With ωB97M-V//ωB97X-D3(BJ), we obtain for gaseous MoCp2 (name: bis(cyclopentadienyl)molybdenum) a 2S+1 (ground state) of 3.
With r²SCAN, we obtain for an In atom (bonded to 4 O; to 5 O without the defect; 3.34 Å from the defect) at interstitial H (charge -1; as a hydroxyl; nearest metals Zn at 2.5 Å, In at 2.7 Å, Zn at 2.7 Å, Ga at 3.0 Å and Zn at 3.2 Å) in a-InGaZnO<sub>4</sub> at a low density of 5.24 g/cm³ (remark: not checked against measurements; a learned potential made the glass; metals trap two of the electrons, and in HSE06 such forms are almost never as stable as charge +1; includes a lasting rearrangement of the glass; without the cell's charged background, about 0.2 eV higher per unit of positive charge; with the core hole its sign may differ) an initial-state In 1s core-level binding energy shift relative to the In average in the defect-free film of 0.09 eV and an initial-state In 1s core-level binding energy shift relative to the same atom in the defect-free structure of 0.01 eV.
With PBEsol, we obtain for antipolar orthorhombic (Pbca) ZrO2 with Ba on 3.12% of the cation sites and compensating vacancies on 1.56% of the O sites (clamped to the polar phase's (001) plane at +2% biaxial strain, in its own lowest orientation, one quasi-random Zr31BaO63 cell) (remark: not checked against measurements) a shortest cell edge in the pseudocubic setting of 4.957 Å, a b<sub>pc</sub> (a<sub>pc</sub> ≤ b<sub>pc</sub> ≤ c<sub>pc</sub>) of 5.154 Å and a longest pseudocubic lattice parameter of 5.382 Å.
With HSE06-D3(BJ)//r²SCAN+rVV10, we obtain for the etch step (*O)3SiH + HF(g) + HF(g) → (*O)3SiF + HF(g) + H2(g) (HF replacing H, with a second HF as the proton's relay) on α-cristobalite SiO2(101) with 4.9 Si-H per nm² (1.63 nm² surface cell) (remark: r2SCAN+rVV10 missed its lab check on barriers) a ΔE‡ relative to the adsorbed reactants of 1.57 eV, a transition-state energy minus the sum of the isolated reactant energies of 0.91 eV and a backward barrier from the surface-bound products of 2.55 eV.
With transition-state theory on r²SCAN+rVV10, we obtain for the reaction TiCl4 → TiCl2* + Cl* + Cl* (in which further bonds part too) on bare molybdenum(110) (10 Pa gas pressure, 1.12 nm² cell) (remark: this method missed its lab check on sticking probabilities; a higher saddle may lie on the way; an unconfirmed saddle; other bonds change too; the saddle may be that of another motion; with estimated vibrations) a log10 of the backward rate constant (s⁻¹) at 250 °C of 11.6.
With ωB97M-V//ωB97X-D3(BJ), we obtain for the gas-phase dissociative electron attachment e⁻ + Si(nBu)F3 → Si(nBu)F2 + F⁻ (remark: not checked against measurements) a thermodynamic threshold (T = 0 K) of 3.74 eV.
Calculations on atomic Cl adsorbed on hydroxylated monoclinic HfO2(-111), with 2.3 terminal OH, 2.3 bridging OH and 2.3 H2O per nm² (coverage of 0.76 × 10¹⁴ cm⁻²) with rev-vdW-DF2//r²SCAN+rVV10 (remark: not checked against measurements) yield an adsorption energy (negative if bound) of -1.32 eV and an adsorption energy E<sub>ads</sub>, with ½ E(Cl<sub>2</sub>) as the adsorbate reference of 0.09 eV.
Calculations on the band of the symmetric Si-H stretch of SiH3 bonded to Si (one mode per cell) at the reacting site after the step Si2H6(g) → Si2H5* + H* (at the two atoms of one dimer (bare Si and bare Ge)) on Si(001)-2×1 with adsorbed H on all spectator sites (cell area 2.4 nm²) with PBEsol (remark: the product may have lower forms) yield an average length of the stretching bonds of 1.501 Å.
With HISS, we obtain for Rh at an interstitial site (Rh<sub>i</sub>) in β-Si<sub>3</sub>N<sub>4</sub> (total magnetic moment 2 μB for q = +1 and 1 μB for q = 0) (remark: such values missed their lab check) a lattice relaxation energy in charge state +1, starting from the relaxed structure of charge state 0 of 0.85 eV, a Huang–Rhys factor in charge state +1, starting from the geometry of charge state 0 of 13, an accepting-mode phonon energy ħΩ for charge state +1, along the +1/0 configuration coordinate of 58 meV, a lattice relaxation energy in charge state 0, starting from the relaxed structure of charge state +1 of 0.82 eV, a Huang–Rhys factor in charge state 0, starting from the geometry of charge state +1 of 13 and an accepting-mode phonon energy ħΩ for charge state 0, along the +1/0 configuration coordinate of 56 meV.
Calculations on the reaction [CH3S]* + Ru(tmm)(CO)3 → [CH3S]Ru(tmm)(CO)2* + CO (Ru(tmm)(CO)3 = tricarbonyl(trimethylenemethane)ruthenium) at a full inhibitor layer of methanethiol (bound by MeSH → CH3S* + ½ H2; 6.1 per nm²), less one molecule per cell, on bare copper(111) (1.48 nm² supercell) with optB88-vdW//r²SCAN+rVV10 (remark: not checked against measurements) yield a reaction energy before product desorption, relative to the separated reactants of 0.00 eV.
Calculations on the gas-phase reaction Si(nBu)(OMe)3 → SiH(OMe)3 + C4H8 (C4H8: 1-butene) with transition-state theory on ωB97M(2)//PBE0-D3(BJ) (remark: not checked against measurements) yield a log10 of the high-pressure-limit rate constant in s⁻¹ at 200 °C of -24.0, a log10 of the high-pressure-limit rate constant in s⁻¹ at 300 °C of -17.5 and a log10 of the high-pressure-limit rate constant in s⁻¹ at 400 °C of -13.0.
Calculations on EtSH adsorbed on Ru(0001), with a quarter layer of O in hcp hollows (2×2) (intact molecule, surface coverage 0.99 nm^-2) with r²SCAN+rVV10 (remark: not checked against measurements) yield an adsorption energy (negative if bound) of -1.71 eV.
Calculations on the aqueous cleavage of the Si-O bond of Si(OH)2F-OSiH3 (a cluster model of SiO2) by water (helped by NH4⁺) (3 additional explicit H₂O, etchant at 1 mol L⁻¹, associative reaction path) with LC-ωPBE-D3(BJ)/SMD//B3LYP-D4 (remark: this method missed its lab check; in ωB97M-V/SMD it lies below a neighboring minimum, so is no barrier from that side) yield a free energy of the hydrogen-transfer transition state TS2 with respect to the isolated reactants at 25 °C of 47.2 kJ/mol and a relative Gibbs energy of the third transition state (hydrogen transfer, 25 °C, separated reactants = 0) of 52.1 kJ/mol.
With ωB97M-V/SMD//B3LYP-D4, we obtain for Ga(OH)<sub>2</sub>(H<sub>2</sub>O)–PH<sub>2</sub> + H<sub>3</sub>O⁺(aq) (Ga–P acid hydrolysis, GaP cluster model) (microsolvated by 2 additional H2O, c(etchant) = 1 mol/L, bond hydrolysis) (remark: this method missed its lab check; the vibrations don't confirm a saddle; includes the metal's uptake of water; the metal may hold too few waters) an E<sub>el</sub>(TS2, Ga–P cleavage) − E<sub>el</sub>(separated reactants) of -60.0 kJ/mol.
Calculations on the reaction N(CH3)2* + HI* → HN(CH3)2* + I* on W(110) with r²SCAN+rVV10//rev-vdW-DF2 (remark: not checked against measurements) yield a surface reaction energy ΔE, each adsorbate in its own cell of -1.79 eV.